Simulation summary

compound & system & functional & d(N_ads–Ru_surf), shortest [Å] & N–H bond length in the adsorbate [Å] & N-N bond length of the adsorbed species [Å] \\
\hline
NH$_{2}$NH adsorbate on ruthenium (0001) with ethylbenzene preadsorbed at an areal density of 1.3 nm⁻² & 1.59 nm² cell, PhEt: ethylbenzene & rev-vdW-DF2 & 2.11 & 1.03 & 1.45 \\